Y$_4$BiTe$_3$ (space group Cmmm) | PET-MAD-S 1.6 (machine-learned potential) | relative energy vs. I4/mmm ordering: -1.547 meV per atom
Li$_3$UO$_4$ (space group Cmmm) | r2SCAN meta-GGA (remark: doubtful: it includes the strain energy of another functional's geometry) | relative energy vs. I4/mmm ordering: 70.78 meV per atom
Sc$_4$CSeS$_2$ (space group Cccm) | vdW-DF-C09 (remark: doubtful: it includes the strain energy of another functional's geometry) | relative energy vs. I4/mmm ordering: 15.02 meV per atom
V$_6$WPd (space group Pmmm) | HSE06 hybrid DFT (remark: doubtful: it includes the strain energy of another functional's geometry) | relative energy vs. I4/mmm ordering: -44.58 meV per atom
Nb6MoMn (space group Cmmm) | MACE-MPA-0 (machine-learned potential) | relative energy vs. I4/mmm ordering: -10.13 meV per atom
Au2Cu (space group Fmmm), I4mm order | WC (remark: doubtful: it includes the strain energy of another functional's geometry) | relative energy vs. I4/mmm ordering: 0.069 meV per atom
Zr4PtIn2Ga (space group I4mm) | HSE06 hybrid DFT (remark: doubtful: it includes the strain energy of another functional's geometry) | relative energy vs. I4/mmm ordering: -1.289 meV per atom
Mg$_4$Pd$_3$Cu (space group Cmcm) | HSE06 hybrid DFT (remark: doubtful: it includes the strain energy of another functional's geometry) | relative energy vs. I4/mmm ordering: -0.100 meV per atom
ordered In$_{0.25}$Al$_{0.75}$As (space group Cmmm) | MACE-MPA-0 (machine-learned potential) | relative energy vs. I4/mmm ordering: -19.03 meV per atom
Ca$_4$Zn$_2$N$_2$BiSb (space group P4/mmm), 0% unlike-species pairs, P4/mmm ordering | PET-OMAD-S (machine-learned potential) | relative energy vs. I4/mmm ordering: -1.263 meV per atom
Ba$_4$Rh$_2$AgAuN$_2$ (space group P4/mmm), 100% unlike-species pairs, P4/mmm ordering | r2SCAN+SOC (remark: doubtful: it includes the strain energy of another functional's geometry) | relative energy vs. I4/mmm ordering: 0.021 meV per atom
Pt$_2$Ag (space group Cmcm) | r2SCAN meta-GGA (remark: doubtful) | relative energy vs. I4/mmm ordering: 12.14 meV per atom